Simulation summary

- decomposition step of surface-bound cyclic CH2CH2CH2CH2CH2CH2CHCH to cyclic CH2CH2CH2CHCH2CH2CHCH plus adsorbed H on Al/Ir-terminated IrAl(110): harmonic transition-state theory on optB88-vdW//rev-vdW-DF2 (remark: the same calculation in rev-vdW-DF2 missed its lab check on barriers) log10 of the forward rate constant in s⁻¹ (200 °C) -0.6, log10 of the forward rate constant in s⁻¹ (300 °C) 1.7, log10 of the forward rate constant in s⁻¹ (400 °C) 3.3, log10 of the backward rate constant in s⁻¹ (300 °C, per site at unit coverages) 5.1, log10 of the reaction probability per collision from the gas (300 °C) -3.3
- Σ3 (112)[1-10] symmetric tilt grain boundary in fcc Ir: PBEsol with spin–orbit coupling + Landauer transport (remark: the same calculation in r2SCAN missed its lab check) specific resistance 0.606 fΩ m², mean electron reflection probability 53.6 %, Landauer conductance per area 0.8841 ×10¹⁵ S/m²
- hexagonal La2O3 (space group P-3m1), Re on La's site: HSE06 distance from the Re atom to its nearest neighbour, O (charge +4) 1.86 Å, displacement of the Re atom from the lattice site (charge +4) 0.24 Å, distance from the Re atom to its nearest neighbour, O (charge +3) 1.73 Å, displacement of the Re atom from the lattice site (charge +3) 0.43 Å, distance from the Re atom to its nearest neighbour, O (charge +2) 1.85 Å, displacement of the Re atom from the lattice site (charge +2) 0.44 Å
- a-Ga-Zn-O (cation ratio Ga:Zn = 1:5), Zn atom (with a share of the trapped electrons; neighbours O at 1.92, 1.96 and 2.31 Å; nearest metal Ga at 2.60 Å; 1.61 Å from the defect) at an O vacancy (charge 0; the missing O was bonded to 1 Ga and 2 Zn; nearest metals Ga at 1.6 Å, Zn at 1.6 Å, Zn at 1.7 Å, Zn at 3.2 Å and Ga at 3.3 Å): r²SCAN (remark: such values missed their lab check; a learned potential made the glass) quadrupole coupling C_Q of ⁶⁷Zn 27.5 MHz, field-gradient asymmetry η 0.16
- gas-phase reaction Rh(Me-amd)(C2H4)2 → Rh(Me-amd)(C2H4) + C2H4, Me-amd: N,N'-dimethylacetamidinato: PBE0-D3(BJ) shortest Rh-C distance to the leaving ligand in the reactant 2.105 Å, longest Rh-C distance to the leaving ligand in the reactant 2.109 Å, total Wiberg-Mayer bond order to the leaving ligand 1.06, Bader charge on the leaving ligand in the reactant -0.10 e, electronic dissociation energy to unrelaxed fragments 219 kJ/mol
- Ru single atom on a free-standing 1H-WSe2 monolayer with a single O-for-Se substitution in the top Se layer: r2SCAN+rVV10 (remark: this method missed its lab check) energy relative to the free atom (at the transition state for passing through) -0.68 eV, energy relative to bulk Ru (at the transition state for passing through) 6.00 eV, energy relative to an adatom on the pristine sheet (at the transition state for passing through) 1.50 eV
- N-adatom 2×2 surface of GaN(0001), covered with H, reaction H* → H(g) (desorption of a radical) at a surface N adatom, periodic surface cell, 1.05 nm²: rev-vdW-DF2//r2SCAN+rVV10 (remark: not checked against measurements) desorption energy 4.93 eV
- clean (110) surface of tungsten, reaction Mo(PhEt)2 → C16H19Mo* + H* (by C-H scission; Mo(PhEt)2 = bis(ethylbenzene)molybdenum) at a full inhibitor layer of (dimethylamino)trimethylsilane (bound by SiMe3(NMe2) → SiC5H14N* + ½ H2; 2.0 per nm²), less one molecule per cell,, in-plane cell area 1.48 nm², pressure of the gas 10 Pa: transition-state theory on r2SCAN+rVV10 (remark: not checked against measurements; a structure isn't fully relaxed; with estimated vibrations) log10 of the reaction probability per collision (250 °C) 0.0
- monoclinic β polymorph of Ga2O3 (C2/m) with O-site Se doping (site fraction 2.78%, dopant density 1.6×10²¹/cm³), periodic array of neutral dopants, site beside 3 Ga (1 of them tetrahedral), at the undoped r2SCAN lattice, no spin-orbit coupling: r²SCAN (remark: not checked against measurements) dopant scattering potential for electrons (rms matrix element times cell volume, between states 0.67 Å⁻¹ apart and 1.21 eV from the band edge) 23 eV Å³
- Si2H6* dissociation to SiH3SiH2* + H* over Si-precovered, Si-terminated tetragonal MoSi2(112) (16.9 adatoms/nm²), cell cross-section 1.24 nm^2: RPBE//rev-vdW-DF2 (remark: the layer has a lower arrangement that the search missed; the surface itself rearranges; counts from the reactant's rearranged layer; it binds differently on the clean surface) energy of the transition state less that on the clean surface, both relative to the gas 0.06 eV
- gas-phase dissociative electron attachment e⁻ + Mo(NtBu)Br → Mo(NtBu)⁻ + Br: ωB97M-V//ωB97X-D3(BJ) (remark: not checked against measurements) thermochemical threshold energy at 0 K 3.52 eV
- gas-phase dissociative ionization e⁻ + SnMe3(SiMe3) → SnMe3⁺ + SiMe3 + 2 e⁻: ωB97M-V//ωB97X-D3(BJ) (remark: not checked against measurements) thermochemical threshold energy at 0 K 9.28 eV